DFT results

monoclinic HfO2 [P21/c], Mg on Hf's site next to S on O's site, charge +1, spin 1/2, on the O site with 3 Hf at a mean 2.08 Å, about C1 symmetry, nucleus: O with 3 Hf at 2.10 to 2.18 Å and 1 Mg at 2.13 Å, 2.92 Å from the atom with the most spin | DD-PBE0 on HSE06 geometries (remark: this charge is never the stable one) | isotropic ¹⁷O hyperfine coupling a -7.52 MHz | axial ¹⁷O hyperfine coupling b (A∥ = a + 2b) -3.05 MHz | net spin on the atom (in its Voronoi cell) 0.018 electrons